Calculated properties

HfCl4 adsorbed on a full inhibitor layer of (dimethylamino)trimethylsilane (bound by SiMe3(NMe2) + H* → SiC3H9* + C2H7N; 2.5 per nm²) on amorphous HfO2 with 6.7 OH per nm² (1.19 nm² cell) was studied in transition-state theory on ωB97M-V//r2SCAN+rVV10 (remark: not checked against measurements; one patch of a glass that a learned potential made; with estimated vibrations), where its Arrhenius desorption activation energy of the intact molecule at 250 °C equals 1.57 eV, its log10[k_des,mol (s⁻¹)] at 150 °C equals 0.2, its log10[k_des,mol (s⁻¹)] at 250 °C equals 3.8 and its log10[k_des,mol (s⁻¹)] at 350 °C equals 6.2. Within HSE06 hybrid DFT, interstitial Ta in wurtzite GaN (P63mc) (in its lowest form at each charge) (remark: the same atoms are lower as another defect; not checked against measurements) is found to have a lowest principal value of the defect elastic dipole, q = +2, Fermi energy at the valence-band maximum (expansion positive) of 23.5 eV, an elastic dipole tensor, middle principal component, q = +2, EF at VBM, positive if the defect expands the lattice of 29.6 eV and a largest principal elastic dipole component, q = +2, Fermi level referenced to and set at the VBM (positive sign for lattice dilation) of 32.3 eV. Within RPBE ΔSCF on r2SCAN+rVV10 geometries, an O atom (in CO; bonded to C) of reacted Co(CO)3(NO) (split into C2CoNO3 (on Al and Ru) and CO (on Ru)) on bare, unpassivated (110) RuAl (coverage 1.00 per nm²) (remark: not checked against measurements; other products may be lower) is found to have an O 1s CLS vs. C-bonded O in gas-phase Co(CO)3(NO) (WF of the adsorbate-free surface added) of -3.58 eV. Within r2SCAN+rVV10//rev-vdW-DF2, the reaction CHCCH* → CHC* + CH* on Mo(110) (remark: the same calculation in rev-vdW-DF2 missed its lab check) is found to have an activation barrier relative to the adsorbed reactant of 0.51 eV. An O atom (bonded to 3 Ga; 2.73 Å from the defect) at an O vacancy (charge +2; the missing O was bonded to 3 Ga; nearest metals Ga at 1.9 Å, Ga at 2.0 Å, Ga at 2.1 Å, Ga at 2.7 Å and Ga at 2.9 Å) in glassy Ga2O3 was studied in r2SCAN meta-GGA (remark: not checked against measurements; a learned potential made the glass; without the cell's charged background, about 0.2 eV higher per unit of positive charge; with the core hole its sign may differ), where its O 1s binding energy shift in the initial-state approximation, relative to the O mean in the pristine film equals 0.78 eV and its defect-induced initial-state shift in the O 1s binding energy of the same atom equals 0.03 eV. Within scalar-relativistic MP2, an isolated pair of neutral As and Br atoms (lowest electronic state found, relative to the separate atoms) (remark: not checked against measurements) is found to have a V(r = 2 Å) of -1.723 eV and a V(r = 2.2 Å) of -2.526 eV. Ni(CH3CH(CH3)NC(CH2)NCH(CH3)CH3)(iPr-amd) adsorbed on Si-terminated NiSi2(111) (iPr-amd: N,N'-diisopropylacetamidinate) was studied in optB88-vdW//rev-vdW-DF2 (remark: the same calculation in rev-vdW-DF2 missed its lab check), where its formation energy referenced to solid Ni and gas-phase CH4, NH3 and H2 equals 11.11 eV. Within r2SCAN-D4//ωB97X-D3(BJ), the gas-phase silylation reaction Rh(CH2CHCH2)(CO)2 + Si2H6 → Rh(SiH3)(CO)2 + SiH3CH2CHCH2 (remark: not checked against measurements) is found to have an enthalpy change at 298 K from the separated reactants to the singlet activated complex of step 2 of 2 of 13.4 kJ mol⁻¹. a shorted capacitor of tetragonal (P4mm) BaTiO3 (001) between SrO-ended SrRuO3(001) electrodes (21 cation planes thick, ending in TiO2, cubic perovskite SrRuO3 strained to fit the film, abrupt single-domain model) was studied in PBEsol on r2SCAN+rVV10 geometries (remark: the same calculation in HSE06 missed its lab check; a band edge may be pinned at the Fermi level), where its electron Schottky barrier height with polarization pointing away from the interface equals 0.89 eV, its n-type Schottky barrier with polarisation pointing towards the interface equals 0.12 eV, its depth of the valence-band maximum below the electrode Fermi level (P away from the interface) equals 0.92 eV and its p-type SBH (polarization into the interface) equals 1.69 eV. Within r2SCAN+rVV10, the reaction Si-H* + SiHCl3 → Si-SiHCl2* + HCl on Si(110):H with one Si–H bond per top-layer atom (1.25 nm² cell) is found to have a length of the new Si-Si bond in the product of 2.36 Å. Within PBEsol on HSE06 geometries, the Au interstitial in β-Si3N4 (P63/m) (charge 0, spin 1/2, about C3h symmetry, nucleus: N with 3 Si at 1.73 to 1.74 Å, 5.42 Å from the atom with the most spin, mean of 6 alike) is found to have a ¹⁴N isotropic hyperfine coupling constant of 1.09 MHz, a nitrogen-14 anisotropic hyperfine parameter (A∥ − a)/2 of 0.14 MHz, a CQ(¹⁴N) of -2.21 MHz and a spin-up minus spin-down electron count in the atom's Voronoi cell of 0.003 electrons. C out-diffusion at Al-terminated Al3Ti(110) (1.4 C atoms/nm², from its most stable site up to 2.15 Å deep to that on the surface) was studied in rev-vdW-DF2 (remark: not checked against measurements), where its rate prefactor ν at 300 °C equals 8.8e+12 s⁻¹. Within a collision-limit estimate on r2SCAN-D4//PBE0-D3(BJ) with Lindemann falloff, the gas-phase reaction Al(N(CH3)2)2(CH3O) → Al(N(CH3)2)2 + CH3O (remark: not checked against measurements) is found to have a log10(k_max / s⁻¹) at 300 °C in 100 Pa N2, with k_max an upper bound on the rate constant of -21.9. the gas-phase dissociative electron attachment e⁻ + BCl(AsH3) → B(AsH3)⁻ (as loosely held pieces) + Cl was studied in B2GP-PLYP-D3(BJ)//ωB97X-D3(BJ) (remark: not checked against measurements; the neutral has a lower form), where its thermochemical reaction threshold ΔE(0 K) equals 4.13 eV. The etch step *AlF + HF(g) → *AlF-F + H (on 1 O) (HF splitting its H-F bond) on amorphous Al2O3 with 7.2 F per nm² (at a site with one Al that starts bonded to F at 1.78, O at 1.80, O at 1.88, O at 1.88 and O at 1.88 Å, 1.11 nm² cell) was studied in RPBE//r2SCAN+rVV10 (remark: not checked against measurements; a lower path may exist; a surface atom is also pulled from its site; one patch of a glass that a learned potential made; one site of one small amorphous model; the surface is metastable, as it has a lower form), where its forward barrier from the adsorbed state equals 0.49 eV, its TS energy relative to isolated reactants equals -0.13 eV and its reverse barrier height equals 1.13 eV. Tetrakis(dimethylamido)hafnium adsorbed on a full inhibitor layer of iodoethane (bound by EtI → C2H4* + I* + ½ H2; 2.7 per nm²), less one molecule per cell, on bare (110) face of tungsten (1.48 nm² cell) was studied in r2SCAN+rVV10 (remark: not checked against measurements; the reference layer relaxed to a lower form), where its E_ads of the molecule (negative = bound) equals -1.06 eV. Within r2SCAN-D4//ωB97X-D3(BJ), the gas-phase dissociative electron attachment e⁻ + Zr(OMe)4(OH2) → Zr(OMe)4⁻ + H2O (remark: not checked against measurements) is found to have a thermochemical reaction threshold ΔE(0 K) of 0.77 eV. An O atom (bonded to 4 In at 2.16 to 2.41 Å) in In-Ga-Zn oxide (amorphous, 10:1:1 metal atomic ratio) (defect-free, quenched sample 2) was studied in r2SCAN with semicore states (remark: such values missed their lab check; a learned potential made the glass), where its oxygen-17 quadrupolar coupling C_Q equals -1.44 MHz. a two-atom system of uncharged Mg and Sc in free space (lowest electronic state found, spin-unrestricted) was studied in scalar-relativistic r2SCAN, where its net number of unpaired spins at a separation of 1 Å equals 3, its net number of unpaired spins at a separation of 1.1 Å equals 3, its net number of unpaired spins at a separation of 1.2 Å equals 3, its net number of unpaired spins at a separation of 1.3 Å equals 3, its net number of unpaired spins at a separation of 1.4 Å equals 3 and its net number of unpaired spins at a separation of 1.5 Å equals 3. Within DFT (PBEsol), rock-salt Al0.75Sc0.25N doped with 12.5 at.% Y (cation basis) (stress-free, one quasi-random Al30Sc12Y6N48 cell) (remark: the same calculation in r2SCAN+rVV10 missed its lab check) is found to have a relative energy with respect to the wurtzite phase of 102.1 meV per formula unit. Within HSE06 hybrid DFT, wurtzite-type AlN with dysprosium substituted on 4.17% of the cation sites (stress-free, one quasi-random Al46Dy2N48 cell) (remark: not checked against measurements) is found to have a unit-cell dimension a of 3.134 Å and a c of 5.001 Å. Within PBE0-D3(BJ)/SMD//B3LYP-D4, the aqueous cleavage of the In-O bond of In(OH)2(H2O)-OSn(OH)3 (a cluster model of an oxide of In, Ga, Zn or Sn, such as IGZO or ITO) by H3PO4 (3 further explicit waters, etchant at 1 mol/L, a path on which the metal first binds the new group) (remark: this method missed its lab check; the change with temperature is unreliable; the metal has fewer neighbors than in many solids, so may react far more easily than its film; the metal may hold too few waters; ωB97M-V's barriers on metals are below measured ones; forms with a further bridge, which can be much lower, were left out) is found to have a decadic logarithm of the Eyring–Polanyi rate per bond in s⁻¹ at 80 °C with etchant at 1 mol dm⁻³ of 7.4 and a decadic logarithm of the Eyring–Polanyi rate per bond in s⁻¹ at 160 °C with etchant at 1 mol dm⁻³ of 8.3. A hydroxyl's O at an O vacancy holding two H (charge +2) in a-InGaZnO4 (low density, 5.24 g/cc) was studied in r2SCAN ΔSCF (remark: a learned potential made the glass; without the cell's charged background, about 0.2 eV higher per unit of positive charge; some sites include a lasting rearrangement of the glass), where its O 1s XPS binding-energy shift from the element's mean in the defect-free film (8-site average) equals 1.53 eV, its O 1s core-level binding energy shift relative to the O average in the defect-free film (minimum over 8 sites) equals 0.87 eV and its O 1s core-level binding energy shift relative to the O average in the defect-free film (maximum over 8 sites) equals 2.33 eV. A C-on-O substitution in hexagonal La2O3 (charge -2, on the O site with 6 La at 2.73 Å, atom: C with 6 La at 2.67 to 2.69 Å and 6 O at 3.24 to 3.25 Å, part of the defect) was studied in r2SCAN ΔSCF (remark: such values missed their lab check), where its C 1s core-level binding energy shift relative to substitutional C on the La site in charge state +1 equals -10.17 eV, its initial-state term of ΔEB(C 1s) (reference: C on the La site, defect charge +1) equals -7.92 eV and its final-state screening term in ΔEB(C 1s) relative to C_La(q = +1) equals -2.25 eV.